dried amorphous SiO2, with strained, exposed Si and 1.4 free OH per nm², surface O atom (bonded to H and Si; donating an H bond to O; 1.2 Å below the adsorbate-free surface's top heavy atom) beside reacted H2O (split into OH (on Si) and H (on O)), coverage 0.69 per nm² / r²SCAN+rVV10 (remark: one small patch, and a learned potential made the glass; the surface is metastable, as it has a lower form; other products may be lower) / oxygen–hydrogen bond length 0.97 angstrom / oxygen–silicon bond length 1.60 angstrom / H···A contact length of the donated hydrogen bond (A = O) 1.81 angstrom
clean (100)-oriented MgO surface, O atom (bonded to H and C, and to Mg of the surface; donating an H bond to O) of intact adsorbed EtOH, adsorbed at an areal density of 0.71/nm² / r²SCAN+rVV10 / oxygen–hydrogen bond length 0.99 angstrom / oxygen–carbon bond length 1.43 angstrom / length of the O-Mg bond to the substrate 2.18 angstrom / H···A contact length of the donated hydrogen bond (A = O) 1.76 angstrom / z − z(top heavy atom of the adsorbate-free surface) 2.1 angstrom
Ru(0001)-(1×1)-H with H in all fcc hollows, O atom (in OH; bonded to H, and to 3 Ru of the surface) of reacted atomic O (turned into OH (with H from the slab, on Ru)), adsorbed at an areal density of 0.99/nm² / r²SCAN+rVV10 (remark: other products may be lower) / oxygen–hydrogen bond length 0.96 angstrom / length of the O-Ru bond to the substrate 2.15 angstrom / z − z(top heavy atom of the adsorbate-free surface) 1.5 angstrom
adsorbate-free Mo(110), O atom (bonded to H and C, and to Mo of the surface) of intact adsorbed MeOH, adsorbed at an areal density of 0.89/nm² / r²SCAN+rVV10 (remark: at best metastable, as a reacted form is lower) / oxygen–hydrogen bond length 0.97 angstrom / oxygen–carbon bond length 1.44 angstrom / length of the O-Mo bond to the substrate 2.25 angstrom / z − z(top heavy atom of the adsorbate-free surface) 2.4 angstrom
gaseous methanol (MeOH), O atom (bonded to H and C), isolated molecule / r²SCAN+rVV10 / oxygen–hydrogen bond length 0.96 angstrom / oxygen–carbon bond length 1.42 angstrom
hydroxylated rutile SnO2(110), with 4.7 terminal OH and 4.7 bridging OH per nm², surface O atom (bonded to H and Sn; accepting an H bond from O; level with the surface's top heavy atom; one of 6 alike) / r²SCAN+rVV10 / oxygen–hydrogen bond length 0.97 angstrom / oxygen–tin bond length 2.02 angstrom / accepted H-bond length (H···acceptor, O donor) 1.73 angstrom
clean NiSi(010) (Pnma setting, b the shortest axis), O atom (bonded to H and C, and to Si of the surface) of intact adsorbed iPrOH, adsorbed at an areal density of 0.89/nm² / r²SCAN+rVV10 (remark: the thin slab distorts; the surface is metastable, as it has a lower form) / oxygen–hydrogen bond length 1.00 angstrom / oxygen–carbon bond length 1.50 angstrom / length of the O-Si bond to the substrate 1.85 angstrom / z − z(top heavy atom of the adsorbate-free surface) 1.6 angstrom
clean (-111) face of ZrO2 in the monoclinic phase, O atom (bonded to H and C, and to Zr of the surface; donating an H bond to O) of intact adsorbed acetylacetone (enol), adsorbed at an areal density of 0.75/nm² / r²SCAN+rVV10 (remark: at best metastable, as a reacted form is lower) / oxygen–hydrogen bond length 0.98 angstrom / oxygen–carbon bond length 1.47 angstrom / length of the O-Zr bond to the substrate 2.42 angstrom / H···A contact length of the donated hydrogen bond (A = O) 2.09 angstrom / z − z(top heavy atom of the adsorbate-free surface) 1.4 angstrom
hydroxylated monoclinic HfO2(-111) surface (2.3 terminal OH/nm², 2.3 bridging OH/nm²), O atom (in C7H12HfNO; bonded to H and Hf, and to Hf of the surface) of the adsorbed product of the step O-Hf(C5H5)(NMe2)2* + H2O → O-Hf(C5H5)(NMe2)(OH)* + HNMe2 (earlier: HfCp(NMe2)3 binds at O-H and loses NMe2 as HNMe2), adsorbed at an areal density of 0.76/nm² / r²SCAN+rVV10 (remark: the product may have lower forms) / oxygen–hydrogen bond length 0.96 angstrom / oxygen–hafnium bond length 2.10 angstrom / length of the O-Hf bond to the substrate 2.16 angstrom / z − z(top heavy atom of the adsorbate-free surface) 0.5 angstrom
bare AlN(10-10), O atom (bonded to H and C, and to Al of the surface) of intact adsorbed iPrOH, coverage 1.08 per nm² / r²SCAN+rVV10 (remark: at best metastable, as a reacted form is lower) / oxygen–hydrogen bond length 0.97 angstrom / oxygen–carbon bond length 1.48 angstrom / length of the O-Al bond to the substrate 1.89 angstrom / z − z(top heavy atom of the adsorbate-free surface) 1.8 angstrom
clean (110)-oriented RuAl surface, O atom (bonded to H and C, and to Ru of the surface) of intact adsorbed CF3COOH, adsorbed at an areal density of 1.00/nm² / r²SCAN+rVV10 / oxygen–hydrogen bond length 0.97 angstrom / oxygen–carbon bond length 1.43 angstrom / length of the O-Ru bond to the substrate 2.25 angstrom / z − z(top heavy atom of the adsorbate-free surface) 2.2 angstrom
hydroxyl-covered (0001) face of alpha-Al2O3 bearing 15.3 bridged OH groups per square nanometre, surface O atom (bonded to H and Al, and to Ti of the adsorbate; donating 2 H bonds to O; 0.2 Å above the adsorbate-free surface's top heavy atom) beside intact adsorbed TiF4, adsorbed at an areal density of 0.73/nm² / r²SCAN+rVV10 / oxygen–hydrogen bond length 1.00 angstrom / oxygen–aluminum bond length 1.94 angstrom / O–Ti bond length to the adsorbate 1.96 angstrom / d_min(H···O) as H-bond donor 1.81 angstrom
a-Si3N4 with 4.3 NH2/nm² and 4.3 NH/nm², O atom (in a molecule with no bond to the surface; bonded to H and C; donating an H bond to N) of intact adsorbed HCOOH, adsorbed at an areal density of 0.86/nm² / r²SCAN+rVV10 (remark: one small patch, and a learned potential made the glass; the surface is metastable, as it has a lower form) / oxygen–hydrogen bond length 1.06 angstrom / oxygen–carbon bond length 1.30 angstrom / H···A contact length of the donated hydrogen bond (A = N) 1.51 angstrom / z − z(top heavy atom of the adsorbate-free surface) 0.1 angstrom
a-Ta2O5 functionalized with OH at 4.7 groups/nm², surface O atom (bonded to H and Ta; donating an H bond to O; 1.2 Å below the surface's top heavy atom; one of 3 alike) / r²SCAN+rVV10 (remark: one small patch, and a learned potential made the glass; the surface is metastable, as it has a lower form) / oxygen–hydrogen bond length 0.98 angstrom / oxygen–tantalum bond length 1.90 angstrom / H···A contact length of the donated hydrogen bond (A = O) 1.95 angstrom
bare CoSi2(111), ending in a Si-Co-Si trilayer, O atom (bonded to 2 H, and to Si of the surface) of intact adsorbed H2O, coverage 0.91 per nm² / r²SCAN+rVV10 / oxygen–hydrogen bond length 0.98 angstrom / length of the O-Si bond to the substrate 1.99 angstrom / z − z(top heavy atom of the adsorbate-free surface) 1.9 angstrom
hydroxylated (0001) surface of wurtzite ZnO with 5.6 bridging OH groups per nm², O atom (bonded to H and C, and to Zn of the surface; accepting an H bond from O, donating an H bond to O) of intact adsorbed EtOH, adsorbed at an areal density of 0.92/nm² / r²SCAN+rVV10 (remark: the slab has an unscreened polarization field; at best metastable, as a reacted form is lower; a bond of the surface opens) / oxygen–hydrogen bond length 1.11 angstrom / oxygen–carbon bond length 1.43 angstrom / length of the O-Zn bond to the substrate 2.05 angstrom / accepted H-bond length (H···acceptor, O donor) 2.02 angstrom / H···A contact length of the donated hydrogen bond (A = O) 1.33 angstrom / z − z(top heavy atom of the adsorbate-free surface) 0.7 angstrom
pristine am-InGaZnO4 surface, O atom (bonded to H and C; donating an H bond to O) of intact adsorbed acetic acid, adsorbed at an areal density of 0.86/nm² / r²SCAN+rVV10 (remark: one small patch, and a learned potential made the glass; at best metastable, as a reacted form is lower) / oxygen–hydrogen bond length 1.09 angstrom / oxygen–carbon bond length 1.28 angstrom / H···A contact length of the donated hydrogen bond (A = O) 1.38 angstrom / z − z(top heavy atom of the adsorbate-free surface) 1.2 angstrom
adsorbate-free Al(111), O atom (bonded to 2 H, and to Al of the surface) of intact adsorbed H2O, adsorbed at an areal density of 0.91/nm² / r²SCAN+rVV10 / oxygen–hydrogen bond length 0.97 angstrom / length of the O-Al bond to the substrate 2.09 angstrom / z − z(top heavy atom of the adsorbate-free surface) 2.3 angstrom
adsorbate-free Si(100) with buckled Si-Si dimers in a p(2×2) arrangement, O atom (bonded to H and C) of intact adsorbed CF3COOH, adsorbed at an areal density of 0.85/nm² / r²SCAN+rVV10 (remark: at best metastable, as a reacted form is lower) / oxygen–hydrogen bond length 0.97 angstrom / oxygen–carbon bond length 1.39 angstrom / z − z(top heavy atom of the adsorbate-free surface) 1.8 angstrom
(0001)-oriented 4H-SiC with a single OH attached to every outermost silicon atom, surface O atom (bonded to H and Si, and to Mo of the adsorbate; donating an H bond to O; level with the adsorbate-free surface's top heavy atom; one of 2 alike) beside the adsorbed product of the step O-H* + MoO2Cl2 → O-MoO2Cl* + HCl, adsorbed at an areal density of 1.02/nm² / r²SCAN+rVV10 (remark: an idealized termination; the product may have lower forms) / oxygen–hydrogen bond length 0.97 angstrom / oxygen–silicon bond length 1.68 angstrom / O–Mo bond length to the adsorbate 2.51 angstrom / H···A contact length of the donated hydrogen bond (A = O) 2.25 angstrom
clean C54-TiSi2(001) slab, O atom (bonded to H and C, and to Ti of the surface) of intact adsorbed EtOH, adsorbed at an areal density of 0.64/nm² / r²SCAN+rVV10 (remark: the thin slab distorts; the surface is metastable, as it has a lower form) / oxygen–hydrogen bond length 0.97 angstrom / oxygen–carbon bond length 1.45 angstrom / length of the O-Ti bond to the substrate 2.14 angstrom / z − z(top heavy atom of the adsorbate-free surface) 2.2 angstrom
clean (110)-oriented InP surface, O atom (bonded to H and C, and to In of the surface) of intact adsorbed MeOH, adsorbed at an areal density of 0.68/nm² / r²SCAN+rVV10 / oxygen–hydrogen bond length 0.98 angstrom / oxygen–carbon bond length 1.44 angstrom / length of the O-In bond to the substrate 2.31 angstrom / z − z(top heavy atom of the adsorbate-free surface) 1.2 angstrom
adsorbate-free Rh(111), O atom (in H2O; bonded to 2 H, and to Rh of the surface) of reacted H2O2 (split into O (on Rh) and H2O (on Rh)), adsorbed at an areal density of 1.01/nm² / r²SCAN+rVV10 (remark: other products may be lower) / oxygen–hydrogen bond length 0.97 angstrom / length of the O-Rh bond to the substrate 2.25 angstrom / z − z(top heavy atom of the adsorbate-free surface) 2.3 angstrom
adsorbate-free W(110), O atom (bonded to H and C, and to W of the surface) of intact adsorbed iPrOH, adsorbed at an areal density of 0.88/nm² / r²SCAN+rVV10 / oxygen–hydrogen bond length 0.97 angstrom / oxygen–carbon bond length 1.47 angstrom / length of the O-W bond to the substrate 2.17 angstrom / z − z(top heavy atom of the adsorbate-free surface) 2.3 angstrom
adsorbate-free Ir(111), O atom (bonded to H, and to 2 Ir of the surface) of intact adsorbed OH, adsorbed at an areal density of 0.98/nm² / r²SCAN+rVV10 / oxygen–hydrogen bond length 0.97 angstrom / length of the O-Ir bond to the substrate 2.13 angstrom / z − z(top heavy atom of the adsorbate-free surface) 1.7 angstrom
clean (110)-oriented NiAl surface, O atom (bonded to H and C) of intact adsorbed acetic acid, adsorbed at an areal density of 1.08/nm² / r²SCAN+rVV10 (remark: at best metastable, as a reacted form is lower) / oxygen–hydrogen bond length 1.01 angstrom / oxygen–carbon bond length 1.30 angstrom / z − z(top heavy atom of the adsorbate-free surface) 2.9 angstrom